* monoclinic Mo2H (space group No. 12): r2SCAN+SOC (remark: doubtful: it includes the strain energy of another functional's geometry) ΔH_f 0.13 eV per atom
* monoclinic ZnBiS2Cl (space group No. 12): HSE ΔH_f -0.71 eV per atom